Simulation summary

1. Ag$_3$NbSe$_4$ (silver niobium selenide) (space group P$\bar{4}$3m): HSE06 calculated least direct gap 2.57 eV